Within derived from a search for surface states (r²SCAN+rVV10), rhombohedral Tl$_{3}$BS$_{3}$ (R3m) is found to have a fraction of the bulk semilocal band gap retained at the surface of 100 %.
Within derived from a search for surface states (r²SCAN), orthorhombic RbSnTeCl (Pmn2$_{1}$) is found to have a fraction of the bulk semilocal band gap retained at the surface of 99 %.
orthorhombic RbPbSnTe$_{2}$Cl (Pmn2$_{1}$) was studied in derived from a search for surface states (r²SCAN), where its fraction of the bulk semilocal band gap retained at the surface equals 100 %.